Computed values

triclinic Ca4PrTb3Al4Te16 [P1, triclinic] / r²SCAN+rVV10 / crystal density: 4.91 g/cm³ / formation energy with respect to competing phases: 24 meV per atom